DFT results

- Bi2GeS4 (R-3m, rhombohedral): HSE06+D3 formation energy per atom -0.3 eV/atom